Within DD-PBE0 on HSE06 geometries, Cl on C's site next to vanadium (V, which isn't a vacancy) on Si's site in 4H-SiC (space group P63mc) (4H polytype, charge +3, spin 1/2, on the quasi-cubic site of C and the quasi-cubic site of Si, about Cs symmetry, nucleus: V with 4 C at 1.88 to 2.22 Å, 1 Cl at 2.47 Å and 3 Si at 2.57 to 2.62 Å, part of the defect and with the most spin) (remark: transition-metal guests' couplings missed their lab check; the orbital term is left out, and may be large) is found to have a Fermi contact contribution to the ⁵¹V hyperfine coupling of -111 MHz and an A_dip(⁵¹V) (A∥ = A_iso + 2A_dip) of -86.2 MHz.